{"formula": "elemental ruthenium", "sg": "Fm-3m, cubic", "xc": "PBEsol", "bulk modulus B_0 [GPa]": 343, "measured": "Ru (P63/mmc): bulk modulus = 310.6 GPa (single crystal, 298 K, Reuss value from single-crystal elastic constants)"}
{"formula": "ScSb3Se3Te3", "case": "two-dimensional (2D) nanosheet", "xc": "rVV10", "E_vac − E_CBM [eV]": 4.56}
{"formula": "FeCoB", "sg": "Cm, monoclinic", "case": "+1.6% uniaxial strain along [010]", "xc": "PET-OMat-S (machine-learned potential)", "total energy per atom referenced to zero strain [meV per atom]": 1.712, "σ (uniaxial, tension positive) [GPa]": 3.867}
{"formula": "ordered W0.5Mo0.5N", "sg": "P3m1, trigonal", "xc": "MACE-MPA-0 (machine-learned potential)", "shear modulus (VRH average) [GPa]": 51.95, "modulus of elasticity (Hill average) [GPa]": 143.6, "single-crystal elastic constant C11 [GPa]": 287.9, "single-crystal elastic constant C12 [GPa]": 201.0, "single-crystal elastic constant C13 [GPa]": 127.1, "single-crystal elastic constant C33 [GPa]": 338.8}
{"formula": "Sr2PH", "sg": "P4/mmm, tetragonal", "case": "on the lattice of Sr2AsH", "xc": "PBE", "average nearest-neighbour interatomic distance [Å]": 2.730, "mean distance between the phosphorus site and the 8 closest atoms [Å]": 3.275}
{"formula": "La2YAl3O9", "sg": "P4/mmm", "case": "-0.75% biaxial strain in the (001) plane", "xc": "r2SCAN", "m_e* [m_e]": 0.51}
{"formula": "aluminium arsenide", "case": "on the lattice of AlP", "xc": "GW (G₀W₀@PBE)", "theoretical bandgap energy [eV]": 1.98, "measured": "unstrained AlAs (F-43m): band gap = 2.16 eV (298 K)"}
{"formula": "zinc-blende magnesium selenide", "xc": "AM05", "remark": "without LO-TO splitting", "highest phonon wavenumber at q = 0 (without LO–TO splitting) [cm^-1]": 272}
{"formula": "MgSn4S3Se2", "sg": "Cm, monoclinic", "xc": "GLLB-SC", "hole conductivity effective mass (directional harmonic mean) [m_e]": 0.178}
{"formula": "AgPd2AuIn2", "sg": "P3m1, trigonal", "xc": "MACE-MPA-0 (machine-learned potential)", "E_f [eV/atom]": -0.32}
{"formula": "ordered MoS0.25Se1.75", "sg": "P3m1, trigonal", "case": "+1.6% biaxial strain in the (0001) plane, other dimensions held", "xc": "SevenNet-l3i5+D3(BJ) (machine-learned potential)", "total energy per atom referenced to zero strain [meV per atom]": 6.429, "mean in-plane stress σ_∥ (positive = tensile) [GPa]": 3.182}
{"formula": "InGa3Al2P6", "sg": "Pm, monoclinic", "case": "+0.5% uniaxial strain along [010]", "xc": "PBE", "total energy per atom referenced to zero strain [meV per atom]": 0.226, "σ (uniaxial, tension positive) [GPa]": 0.584}
{"formula": "Ga3Al2BN6", "sg": "Cm, monoclinic", "case": "at 6 GPa", "xc": "HSE06@PBE", "theoretical smallest direct gap [eV]": 4.602}
{"formula": "Ti2CN", "sg": "Pmmm, orthorhombic", "xc": "MACE-MPA-0 (machine-learned potential)", "atomic volume [Å³/atom]": 9.9}
{"formula": "Zn2ZrTiO6", "sg": "R3, rhombohedral", "case": "on the lattice of Cd2ZrTiO6", "xc": "PBEsol", "theoretical smallest direct gap [eV]": 2.322}
{"formula": "Sn3SSe5", "sg": "R3, rhombohedral", "case": "+1.5% biaxial strain in the (0001) plane", "xc": "PBE+D3(BJ)", "lattice parameter a [Å]": 6.701, "c-axis lattice parameter [Å]": 17.62, "crystal density [g/cm3]": 5.694, "average nearest-neighbour interatomic distance [Å]": 2.686, "minimum distance from Sn to its nearest neighbors [Å]": 2.625, "maximum distance from Sn to its first-shell neighbors [Å]": 2.752}